## tetragonal BaTiO₃ (space group #99), N_{O}, 2c site, 2-fold coordinated by titanium, average site–Ti distance 1.99 Å
DD-RSH-CAM results
remark: the perfect host is probably unstable at 0 K
distance from the N atom to its nearest neighbour, O (charge +2): 1.33 Å
displacement of the N atom from the lattice site (charge +2): 0.21 Å
distance from the N atom to its nearest neighbour, Ti (charge -1): 1.86 Å
displacement of the N atom from the lattice site (charge -1): 0.03 Å

## corundum (Al₂O₃), Nᵢ
DD-RSH-CAM results
distance from the N atom to its nearest neighbour, O (charge +3): 1.39 Å
distance from the N atom to its nearest neighbour, O (charge +1): 1.21 Å
distance from the N atom to its nearest neighbour, O (charge 0): 1.34 Å
distance from the N atom to its nearest neighbour, O (charge -1): 1.45 Å